Simulation summary

Task: estimate the r²SCAN result for SiC in P-6m2, #187 (remark: doubtful: it includes the strain energy of another functional's geometry).
Answer: relative energy vs. the R3m polymorph 1478 meV atom⁻¹

Task: estimate the LDA result for zinc-blende ZnS in F-43m.
Answer: relative energy vs. the R3m polymorph -1.08 meV atom⁻¹